According to DFT (PBEsol), Co at the Σ3 (112)[1-10] symmetric tilt grain boundary in fcc Ir (substituting for Ir, 1.38 solute atoms per nm²) has a m_Co, magnetic moment of the Co solute of 1.28 Bohr magnetons. According to DFT (LDA), the hcp Ru (21-31) twin grain boundary with Co solute atoms (substituting for Ru, 3.21 solute atoms per nm²) (remark: the functionals differ on the solute's moment) has a m_Co, magnetic moment of the Co solute of 0.00 Bohr magnetons.